{"compound": "Ba₂PbTe₃", "space_group": "P3̄m1, trigonal", "system": "+2% biaxial (0001) strain at constant perpendicular cell length", "method": "PBE0-1/3", "calculated band gap [eV]": 3.23}
{"compound": "Rh₂AlIn", "space_group": "P3̄m1, trigonal", "method": "r2SCAN-L", "calculated band gap [eV]": 0.00}